r²SCAN+rVV10 predicts that LaInAs [P4/nmm] has a Vzz(La) of 7.76 ×10²¹ V/m², an EFG asymmetry (La) of 0.00, a magnitude of e²qQ/h at the La site of 38.6 MHz, a highest La NQR frequency of 8.28 MHz, a Vzz(In) of -6.69 ×10²¹ V/m² and an EFG asymmetry (In) of 0.00. r²SCAN predicts that Mg2Ag2Sn [P4/mbm] has a Vzz(Sn) of 4.75 ×10²¹ V/m² and an EFG asymmetry (Sn) of 0.00. r²SCAN+rVV10 predicts that C15H13Cl3N3NdO [P-1] has a Vzz(O) of -14.0 ×10²¹ V/m², an EFG asymmetry (O) of 0.73, a magnitude of e²qQ/h at the O site of 8.67 MHz and a highest O NQR frequency of 2.40 MHz. r²SCAN predicts that YH3 [P-3c1] has a Vzz(Y) of 3.73 ×10²¹ V/m² and an EFG asymmetry (Y) of 0.16. r²SCAN gives Sc₃CoRu₂Sn₃ [P-62m] a Vzz(Sc) of 2.15 ×10²¹ V/m², an EFG asymmetry (Sc) of 0.04, a magnitude of e²qQ/h at the Sc site of 11.4 MHz, a highest Sc NQR frequency of 2.45 MHz, a Vzz(Co) of 12.2 ×10²¹ V/m² and an EFG asymmetry (Co) of 0.00. r²SCAN+U gives Ca2Mn(BO3)2 [C2/m] a Vzz(Ca) of -0.79 ×10²¹ V/m², an EFG asymmetry (Ca) of 0.70, a magnitude of e²qQ/h at the Ca site of 0.780 MHz, a highest Ca NQR frequency of 0.158 MHz, a Vzz(Mn) of -3.18 ×10²¹ V/m² and an EFG asymmetry (Mn) of 0.46. r²SCAN gives Sr₅C₄S [Cm] a Vzz(S) of -2.20 ×10²¹ V/m², an EFG asymmetry (S) of 0.56, a magnitude of e²qQ/h at the S site of 3.69 MHz and a highest S NQR frequency of 1.94 MHz. r²SCAN gives Dy4RhCd [F-43m] a Vzz(Rh) of 11.5 ×10²¹ V/m², an EFG asymmetry (Rh) of 0.00, a Vzz(Cd) of 1.82 ×10²¹ V/m² and an EFG asymmetry (Cd) of 0.00.